DFT results

Ti₂PdAl₃ (space group R3̄m) | PBEsol+SOC | net magnetization 0.26 μB/atom